Simulation summary

crystal; space group; system; method; result
Ca₃MgO₄; C2/m; NSP calculation; r2SCAN+U; cell volume per atom 12.8 Å3/atom
CrHO₂Sr; P4/mmm; -; DFT (PBE); "maximum local moment m_max 2.01 μ_B; magnetization 0.00 T; magnitude of the spin polarization at the Fermi level 0.0 %; energy of the lowest non-ferromagnetic order relative to the ferromagnetic state -210 meV per magnetic atom"